First-principles data

LAK on r2SCAN geometries predicts that an In atom (bonded to 5 O; to 6 O without the defect; 3.66 Å from the defect) at an O vacancy (charge 0; the missing O was bonded to 4 In; nearest metals In at 1.9 Å, In at 2.1 Å, In at 2.2 Å, Ga at 3.3 Å and In at 3.6 Å) in amorphous indium gallium oxide with an atomic In:Ga ratio of 1:2 (remark: such values missed their lab check, which had only other elements; a learned potential made the glass) has a quadrupole coupling C_Q of ¹¹⁵In of -378 MHz.

LAK on r2SCAN geometries gives an In atom (bonded to 5 O; 3.99 Å from the defect) at an O vacancy (charge +2; the missing O was bonded to 1 In, 1 Ga and 2 Zn; nearest metals In at 2.3 Å, Zn at 2.4 Å, Zn at 2.5 Å, Ga at 3.1 Å and Zn at 3.2 Å) in amorphous 4:1:1 indium-gallium-zinc oxide (remark: such values missed their lab check, which had only other elements; a learned potential made the glass; includes a lasting rearrangement of the glass) a quadrupole coupling C_Q of ¹¹⁵In of -255 MHz.

LAK on r2SCAN geometries gives an In atom (bonded to 5 O; to 6 O without the defect; 3.61 Å from the defect) at an O vacancy (charge +2; the missing O was bonded to 2 In and 2 Zn; nearest metals Zn at 1.8 Å, In at 2.3 Å, Zn at 2.9 Å, In at 2.9 Å and Zn at 3.2 Å) in amorphous 2:1:2 indium-gallium-zinc oxide (remark: such values missed their lab check, which had only other elements; a learned potential made the glass) a quadrupole coupling C_Q of ¹¹⁵In of -230 MHz.

LAK on r2SCAN geometries predicts that an In atom (bonded to 4 O and 1 H; to 4 O without the defect; 2.18 Å from the defect) at interstitial H (charge -1; as H on metal; nearest metals In at 1.8 Å, In at 2.2 Å, Zn at 2.4 Å, In at 2.5 Å and In at 3.1 Å) in amorphous In-Ga-Zn oxide (In:Ga:Zn = 4:2:3) (remark: such values missed their lab check, which had only other elements; a learned potential made the glass; usually not the lowest form at this charge) has a quadrupole coupling C_Q of ¹¹⁵In of 140 MHz.